amorphous SiO<sub>2</sub> surface carrying 4.1 × 10¹⁴ OH/cm², band of the antisymmetric Si-O stretch of O bonded to two Si (the lower in wavenumber of 2 such; one mode per cell) at the reacting site after the step O-H* + O-SiH3* → (O)2SiH2* + H2 (earlier: SiH3(NiPr2) binds at O-H and loses NiPr2 as HNiPr2), cell covering 1.5 square nanometres | r2SCAN+rVV10 (remark: such values missed their lab check in r2SCAN+rVV10; one small patch, and a learned potential made the glass; the product may have lower forms) | harmonic wavenumber: 1052 cm-1 | harmonic wavenumber with D in place of H: 1029 cm-1
β-Si<sub>3</sub>N<sub>4</sub>(0001) with NH<sub>2</sub> and NH coverages of 6.0 and 6.0 nm⁻², band of the C-H stretch of CH3 bonded to N (the 3rd highest in wavenumber of 3 such; 3 modes per cell) at the reacting site after the step N-H* + SiMe2(NMe2)2 → N-SiMe(NMe2)2* + CH4, cell covering 1.5 square nanometres | rev-vdW-DF2 (remark: such values missed their lab check in r2SCAN+rVV10; the product may have lower forms) | harmonic wavenumber (intensity-weighted mean): 2819 cm-1
2×1 Si(001) surface (clean except at the reaction site), loss peak (mostly the Si-H stretch of SiH bonded to three Si) in the infrared difference spectrum (after less before, reacting groups only, field normal to the surface, 20 cm-1 line width) of the step Cl* + H* → HCl(g) (at the two atoms of one dimer (Si-Cl and Si-H)), cell covering 2.4 square nanometres | r2SCAN+rVV10 (remark: the product may have lower forms) | harmonic wavenumber: 2173 cm-1
sapphire (Al<sub>2</sub>O<sub>3</sub>), C substitutional on Al complexed with an O vacancy defect (C<sub>Al</sub>–Vac<sub>O</sub>), charge +3, C1 symmetry, local vibrational mode: the 2nd highest of 3 | PBEsol at r2SCAN's lattice (remark: its lab check passed, but had no case like this) | harmonic wavenumber: 1438 cm-1
baddeleyite-type HfO<sub>2</sub>, Sn substitutional on Hf complexed with a native O interstitial (Sn<sub>Hf</sub>–O<sub>i</sub>), charge 0, at a 3-fold site of O, C1 symmetry, local vibrational mode: the only one, mainly a stretch of O-O | r²SCAN (remark: its lab check passed, but had no case like this) | harmonic wavenumber: 909 cm-1 | harmonic wavenumber (¹⁸O in place of ¹⁶O at the defect's O): 883 cm-1 | harmonic wavenumber (¹⁸O in place of ¹⁶O at an O 1.48 Å from the defect's O): 884 cm-1